Calculations on Rh2CoPtAl4 (space group Cmmm, no. 65) with DFT (PBEsol) yield an E_f of -0.9 eV atom⁻¹.

With SCAN, we obtain for TiMo2NiGe8 (space group Pm, no. 6) (remark: doubtful: it includes the strain energy of another functional's geometry) an E_f of -0.2 eV atom⁻¹.

Calculations on Pr2Cr12Ni9C6 (space group Fm-3m) with DFT (PBE) yield an E_f of 0.2 eV atom⁻¹.

Calculations on Ru2PtIrSi4 (space group Pm) with DFT (PBE) yield an E_f of -0.7 eV atom⁻¹.

With DFT (PBE), we obtain for CaCdZnS3 (space group P3m1, no. 156) an E_f of -1.0 eV atom⁻¹.

With r2SCAN meta-GGA, we obtain for ordered GaP0.5Sb0.5 (space group P-4m2, no. 115) (ordered P-4m2 structure with 17% unlike-atom pairs) an E_f of -0.3 eV atom⁻¹.

Calculations on C15 KBi2 with AM05+SOC (remark: doubtful: it includes the strain energy of another functional's geometry) yield an E_f of -0.3 eV atom⁻¹.

Calculations on ZrWGe2Si2 (space group Amm2, no. 38) with DFT (PBE) yield an E_f of -0.2 eV atom⁻¹.